DFT results

Compound & Space group & Theory & Effective electron mass in the b direction [m_0] & Electron effective mass along the c axis [m_0] & Electron effective mass perpendicular to the bc plane [m_0] \\
\hline
Ca$_{3}$Al$_{2}$N$_{4}$ & P2$_{1}$/c & r²SCAN & 0.41 & 0.42 & 0.46 \\